Computed values

Within ωB97M-V/SMD//B3LYP-D4, the aqueous cleavage of the Si-O bond of SiF3-OAl(OH)3⁻ (a cluster model of a silicate of Al) by acid hydrolysis with H3O⁺ (extra explicit waters: 3, etchant: 1 M, mechanism: associative) (remark: this method missed its lab check; the metal has fewer neighbors than in many solids, so may react far more easily than its film; the metal may hold too few waters; forms with a further bridge, which can be much lower, were left out) is found to have an activation free energy at 25 °C (largest rise from the reactants or any earlier minimum) of 43.3 kJ mol⁻¹ and a log10 of the pseudo-first-order Eyring rate constant per bond in s⁻¹ at 25 °C and 1 mol/L etchant of 5.2.
Within r²SCAN+rVV10, Au_2 on hydroxylated m-HfO2(-111) (2.3 terminal and 2.3 bridging OH groups per nm²) (most stable isomer not lying flat on the surface) is found to have a minimum intra-cluster Au-Au bond length of 2.47 Å, a d_min to surface O of 2.10 Å, a qB(cluster) of -0.10 e, a Σm_Hirshfeld over the cluster atoms (spin only) of 0.0 μ_B and a binding energy of the cluster to the surface, relative to the free cluster in the same frozen geometry (positive if bound) of 1.91 eV.
Sn on Se's site in gamma-InSe in R3m (on the 3a site with 3 In neighbours at a mean 2.65 Å) was studied in r²SCAN+rVV10, where its unpaired electron count at charge +2 equals 0.0.
Within DD-PBE0 on HSE06 geometries, substitutional Mg on the Hf site next to substitutional C on the O site in hafnium zirconate (HfZrO4) in Pc, #7 (polar orthorhombic phase, Hf and Zr in alternate (001) planes, charge +1, spin 1/2, on the O site with 2 Hf and 1 Zr at a mean 2.11 Å, about C1 symmetry, nucleus: Zr with 7 O at 2.10 to 2.30 Å, 2.98 Å from the atom with the most spin) (remark: this charge is never the stable one; the isotropic part lacks core polarization) is found to have a b(⁹¹Zr) (axial hf coupling, A∥ = a + 2b) of -2.04 MHz.
Within r²SCAN on HSE06 geometries, substitutional vanadium on the Zn site in zinc monoxide (ZnO) (charge +1, spin 1, about C3v symmetry, nucleus: Zn with 4 O at 1.96 to 2.02 Å, 3.26 Å from the atom with the most spin, mean of 3 alike) (remark: the isotropic part lacks core polarization) is found to have an a_iso(⁶⁷Zn) of 3.30 MHz and a ⁶⁷Zn anisotropic hyperfine constant b (A∥ = a + 2b) of 0.15 MHz.
Within LAK on r²SCAN geometries, a Ga atom (bonded to 5 O; 3.51 Å from the defect) at interstitial H (charge -1; as a hydroxyl; nearest metals Ga at 2.4 Å, Ga at 2.6 Å, Ga at 2.8 Å, Ga at 2.9 Å and Ga at 3.1 Å) in amorphous Ga-Zn oxide (Ga:Zn = 2:1) (remark: such values missed their lab check; a learned potential made the glass; metals trap two of the electrons) is found to have a C_Q(⁷¹Ga) of 20.2 MHz.
SiH3CH3* dissociation into SiH2CH3* and H* on the Si-terminated (112) surface of tetragonal MoSi2 with 12.1 preadsorbed O atoms per nm² (slab cell with a surface area of 1.24 nm²) was studied in rev-vdW-DF2 (remark: this method missed its lab check on clean surfaces' barriers; the layer has a lower arrangement that the search missed; the surface itself rearranges; may include a further rebuilding of the surface; it binds differently on the clean surface), where its transition-state destabilization relative to the clean surface, both energies referenced to the gas (positive = less stable) equals 0.73 eV.
gaseous V(vinyl)Cl3 (name: trichloro(vinyl)vanadium) was studied in binary-encounter-Bethe (BEB) theory on G0W0 levels//ωB97X-D3(BJ) (remark: not checked against measurements), where its peak electron-impact total ionization cross section (TICS) equals 18.8 Å² and its energy of the electron-impact ionisation cross-section maximum equals 72 eV.
Within DD-PBE0 on HSE06 geometries, the Li interstitial next to a Zn substitutional in elemental silicon (Si) (charge 0, spin 1/2, about C1 symmetry, nucleus: Si with 4 Si at 2.36 to 2.37 Å, 5.91 Å from the atom with the most spin) (remark: probably depends on the cell's size; the isotropic part lacks core polarization) is found to have an isotropic hyperfine interaction with the ²⁹Si nucleus of -5.17 MHz and an A_dip(²⁹Si) (A∥ = A_iso + 2A_dip) of -4.24 MHz.
Al- and P-codoped o-Hf0.5Zr0.5O2 (Pca2₁), Al at 6.25% and P at 6.25% of the cation sublattice (fully relaxed Hf14Zr14Al2P2O64 supercell, one special quasi-random structure) was studied in r²SCAN, where its εr^S (static, mean) equals 26.5, its clamped static relative permittivity along a (long axis) equals 20.3, its static relative permittivity εr along the b axis at constant strain equals 26.1 and its ε33^S (static, polar axis c) equals 32.9.
Within HSE06-D3(BJ)//r²SCAN+rVV10 with a CCSD(T) cluster correction, the etch step (*O)SiF3 + *Si-F → *O-*Si + SiF4(g) (SiF4 leaving, with a neighbour's F; once the site has reacted with 2 HF) on amorphous SiO2 with 4.1 F per nm² (at the Si that starts bonded to F at 1.56, F at 1.57, F at 1.57 and O at 1.60 Å, whose 1.60 Å bond breaks, 1.45 nm² cell) (remark: r2SCAN+rVV10 missed its lab check on desorption; one patch of a glass that a learned potential made; one site of one small amorphous model; the surface is metastable, as it has a lower form) is found to have a ΔE_rxn (to separated products) of 2.62 eV and an energy required to desorb the volatile reaction product of 0.45 eV.
Within rev-vdW-DF2//r²SCAN+rVV10, the removal of one surface atom as CI4(g) on H-capped 4H-SiC(0001) with 9.2 H per nm² swapped for I (one H on every top Si before exchange) (0.98 nm² slab cell) (remark: not checked against measurements; a rebuilt layer, which a real surface needn't reach; an upper bound; on the hexagonally stacked one of this polytype's two terraces) is found to have an energy cost of removal at the easiest site found, with any ligands abstracted from the surface of 6.42 eV.